First-principles data

| Formula | Symmetry | System | Method | Result |
|---|---|---|---|---|
| LaAlO3 | Imma, #74 | +3.6% biaxial strain in the (001) plane | PBE | strain energy 31.75 meV atom⁻¹; mean in-plane stress (negative in compression) 11.83 GPa |
| WS2 | - | atomically thin sheet, +0.8% uniaxial strain in its plane, at right angles to a shortest lattice vector | PET-OMat-S (machine-learned potential) | strain energy 0.673 meV atom⁻¹; uniaxial stress (tension positive) 0.972 N/m |
| WP | I41md, #109 | +3% uniaxial strain along [100], other dimensions held | SevenNet-0 (machine-learned potential) | strain energy 9.965 meV atom⁻¹; stress along the uniaxial loading direction (positive for tension) 6.805 GPa |
| Ni6As2P | P-6, #174 | +1.5% biaxial strain in the (0001) plane | SevenNet-l3i5 (machine-learned potential) | strain energy 0.402 meV atom⁻¹; mean in-plane stress (negative in compression) -0.013 GPa |
| Co3NiSi8 | I4/mmm | +2.25% biaxial strain in the (001) plane, other dimensions held | SevenNet-l3i5 (machine-learned potential) | strain energy 14.29 meV atom⁻¹; mean in-plane stress (negative in compression) 7.380 GPa |
| CeNi4Si | Cmmm, #65 | +0.75% biaxial strain in the (001) plane | SevenNet-l3i5 (machine-learned potential) | strain energy 1.034 meV atom⁻¹; mean in-plane stress (negative in compression) 1.592 GPa |
| Nb3W2Mo | P3m1 | -1.6% uniaxial strain along [11-20] | PET-OMat-S (machine-learned potential) | strain energy 2.066 meV atom⁻¹; stress along the uniaxial loading direction (positive for tension) -2.466 GPa |
| Ga2NAs | P3m1 | +2% uniaxial strain along [11-20], other dimensions held | MACE-MPA-0 (machine-learned potential) | strain energy 2.056 meV atom⁻¹; stress along the uniaxial loading direction (positive for tension) 1.921 GPa |